Q: What does r2SCAN meta-GGA give for tetragonal Ga₄Pd₃Ca₂Ge (space group P4̄m2)?
A: The minimum Pd–Ga interatomic distance is 2.48 Å, the minimum Ga–Ge interatomic distance is 2.58 Å and the minimum Ca–Ga interatomic distance is 3.19 Å.

Q: What does r2SCAN meta-GGA give for SrY (space group P4/nmm)?
A: The Y–Y nearest-neighbor distance is 3.46 Å and the minimum Sr–Y interatomic distance is 3.88 Å.

Q: What does r2SCAN meta-GGA give for LiSr2InGe2 (space group Pnma)?
A: The minimum Li–Ge interatomic distance is 2.80 Å, the minimum In–Ge interatomic distance is 2.89 Å and the minimum Sr–Ge interatomic distance is 3.20 Å.

Task: estimate the r2SCAN+rVV10 result for monoclinic InLuI₆ (space group C2).
Answer: minimum In–I interatomic distance 2.93 Å and minimum Lu–I interatomic distance 2.97 Å

Task: estimate the r2SCAN meta-GGA result for hexagonal Sn₃Y₁₀Sb₃ (space group P6̄2m).
Answer: minimum Y–Sb interatomic distance 3.06 Å and minimum Y–Sn interatomic distance 3.07 Å

Task: estimate the r2SCAN+U result for C16H12N4O22Rb2U (space group P-1).
Answer: minimum O–H interatomic distance 0.97 Å, minimum C–O interatomic distance 1.22 Å, minimum C–N interatomic distance 1.32 Å, minimum U–O interatomic distance 1.77 Å and minimum Rb–O interatomic distance 2.87 Å

Q: What does r2SCAN meta-GGA give for rhombohedral Pa₃LiNa₄S₈ (space group R3̄m)?
A: The minimum Pa–S interatomic distance is 2.75 Å, the minimum Li–S interatomic distance is 2.79 Å and the minimum Na–S interatomic distance is 2.90 Å.

Task: estimate the r2SCAN meta-GGA result for monoclinic In₂Ag₃Ca (space group C2/m).
Answer: minimum Ag–In interatomic distance 2.75 Å, Ag–Ag nearest-neighbor distance 2.79 Å and minimum Ca–Ag interatomic distance 3.23 Å

Task: estimate the r2SCAN+rVV10 result for anti-K2NiF4-type Sr₄P₂O.
Answer: minimum Sr–O interatomic distance 2.39 Å and minimum Sr–P interatomic distance 3.03 Å

Q: What does r2SCAN meta-GGA give for Sr2AgGa4Sn3 (space group P-4m2)?
A: The minimum Ga–Sn interatomic distance is 2.68 Å, the minimum Ag–Ga interatomic distance is 2.75 Å and the minimum Sr–Ag interatomic distance is 3.58 Å.

Q: What does r2SCAN meta-GGA give for orthorhombic InPt₂Y₂ (space group Cmmm)?
A: The minimum Pt–In interatomic distance is 2.76 Å and the minimum Y–Pt interatomic distance is 2.88 Å.

Task: estimate the r2SCAN meta-GGA result for LaPdZn (space group P-62m).
Answer: minimum Pd–Zn interatomic distance 2.67 Å and minimum La–Pd interatomic distance 3.03 Å